Cl in place of one Ir atom 4.4 Å below the Al/Ir-terminated IrAl(110) surface; rev-vdW-DF2 (remark: this method missed its lab check on pure metals); substitution energy ΔE_sub (Cl source: HCl gas minus 0.5 H2, Ir sink: solid Ir): 5.11 eV
wurtzite gallium nitride, B_Ga-Zn_Ga pair, charge -1, C1 symmetry, local vibrational mode: the 8th highest of 8, in a phonon gap; r²SCAN; tilt of the defect B atom's oscillation direction away from the c-axis: 73 °
the second transition state in the aqueous cleavage of the Y-O bond of YCl2(H2O)-OY(OH)2(H2O) (a cluster model of Y2O3) by HF2⁻, 3 further explicit waters, etchant at 1 mol/L, a path on which the metal first binds the new group; at this point: Y-F forms; ωB97M-V/SMD//B3LYP-D4; Y-O Wiberg bond order (bond to the leaving group): 0.45; q_IAO(central Y): 1.26 e; IAO partial charge of the leaving oxygen atom: -0.83 e; Wiberg index of the developing Y···F bond: 0.07
Cu2O(100) with 5.6 bridging OH per nm² (a model of copper's native oxide), MoCl5 adsorbed on a full inhibitor layer of acetic acid (bound by AcOH + OH* → C2H3O2* + H2O; 5.6 per nm²), less one molecule per cell,, 1.43 nm² cell; optB88-vdW//r²SCAN+rVV10 (remark: not checked against measurements); ΔE_ads for the molecularly adsorbed state (negative = stable): -1.07 eV
cubic ruthenium aluminide (space group Pm-3m), Mo_Ru; optB86b-vdW on r²SCAN geometries (remark: not checked against measurements); Mo impurity formation energy, referenced to bulk Mo and bulk Ru: 1.19 eV
HexSH adsorbed on bare Ru(0001), molecular adsorption, coverage 0.99 nm⁻²; r²SCAN+rVV10 (remark: at best metastable, as a reacted form is lower in r2SCAN+rVV10); E_def,surf: 0.10 eV; adsorbate contribution to the deformation energy: 0.08 eV; interaction energy between the distorted adsorbate and distorted surface: -2.48 eV; adsorption energy contribution from nonlocal vdW correlation: -0.76 eV
surface reaction CH3N(CH2)CHC(CH2)O(ads) + O(ads) → CH2N(CH2)CHC(CH2)O(ads) + OH(ads) on Cu(111); rev-vdW-DF2 (remark: not checked against measurements); ΔE of reaction with adsorbates at infinite separation: 0.01 eV
aqueous cleavage of the Si-O bond of SiF3-OGe(OH)3 (a cluster model of SiGe's oxide) by water (helped by H3PO4), explicit solvation by 3 further H2O, 1 mol dm⁻³ etchant, by an associative mechanism; PBE0-D3(BJ)/SMD//B3LYP-D4 (remark: this method missed its lab check); reactant-complex free energy at 25 °C, referenced to the free reactants: 22.7 kJ/mol; free energy of the Si–O bond-forming transition state TS1 relative to the isolated reactants at 25 °C: 31.7 kJ/mol; ΔG for forming the first intermediate, an adduct, from the separate reactants at 25 °C: -2.1 kJ/mol; G(TS2) − ΣG(isolated reactants) for the Si–O bond-forming step at 25 °C: 32.4 kJ/mol; relative free energy at 25 °C of the adduct formed as the second intermediate, with the sum of the isolated reactants set to zero: 21.4 kJ/mol; Gibbs energy of the third activated complex (breaking of the Si-O bond and transfer of H) minus that of the separated reactants at 25 °C: 42.1 kJ/mol
clean Ge(001)-(2×1) surface, reaction Sn (second layer) + Ge (top layer) → Sn (top layer) + Ge (second layer) (direct exchange between the top two layers; the two bonded atoms swap places directly, with no adatom or vacancy to help), surface cell area 2.56 nm²; rev-vdW-DF2//r²SCAN+rVV10 (remark: not checked against measurements; a bare dimer is flat rather than buckled in some state); energy change of the reaction: -0.21 eV; energy of reaction to the product, lowest-energy site found: -0.29 eV
aqueous reaction H2O + H10O7Si5 (SMILES O[Si]1(O)O[SiH2]O[SiH2]O[SiH2]O[SiH2]O1) → Si(OH)3(OSiH2OSiH2OSiH2OSiH2OH), 1 M in pure H2O, no dissociation, no explicit solvent waters; ωB97M-V/C-PCM//B3LYP-D4 (remark: checked against only a few measurements); G(products) − G(reactants) at 25 °C: 24.4 kJ/mol
InGaZnO4 (R3m) with Ti on 25% of the In sites (3.1×10²¹ cm⁻³), crystal with Ga and Zn in separate layers, periodic array of neutral dopants, at the undoped r2SCAN lattice, no spin-orbit coupling; TASK on r²SCAN geometries (remark: the same calculation in HSE06 missed its lab check; dopant states pin the Fermi level, so the carrier count is an estimate); shift of the absorption onset to higher energy on filling the rigid bands of the undoped host with as many electrons: 0.405 eV; Drude effective mass of the dopant-free host with as many conduction electrons, modelled with rigid bands: 0.324 m₀; unscreened plasma energy Ep for an equal density of conduction electrons in the frozen band structure of the undoped crystal: 0.885 eV
Σ3 (111)[1-10] symmetric tilt grain boundary in bcc Mo; RPBE (remark: not checked against measurements); ideal work of separation: 3.82 J/m²
AlHF2 adsorbed on Ir(111); detailed balance with unit sticking on RPBE//rev-vdW-DF2 (remark: the same calculation in rev-vdW-DF2 missed its lab check on binding energies; a bond is so stretched that an adsorbate may be little more than its pieces); log10(k_des/s⁻¹) at 200 °C: -3.4; log10(k_des/s⁻¹) at 300 °C: 0.1; log10(k_des/s⁻¹) at 400 °C: 2.4
diamond cubic Si (space group Fd-3m), Mn on Si's site, charge -1, spin 2, about Cs symmetry, nucleus: Si with 4 Si at 2.33 to 2.36 Å, 3.89 Å from the atom with the most spin, mean of 2 alike; r²SCAN on HSE06 geometries (remark: may be spin-contaminated); spin density integrated over the atom's Voronoi cell: 0.018 electrons
gas-phase fragmentation [YH2(OH)]⁺ (rearranged structure) → H⁺ + YH(OH); ωB97M-V//ωB97X-D3(BJ) (remark: not checked against measurements); ΔE_diss(0 K): 9.39 eV
cubic diamond (carbon), Be_C, M_tot = 2 μ_B at q = 0, M_tot = 1 μ_B at q = -1; HISS (remark: the spin is unsure; such barriers missed their lab check, and real ones can be far lower); Marcus barrier for hole capture in charge state -1: 0.54 eV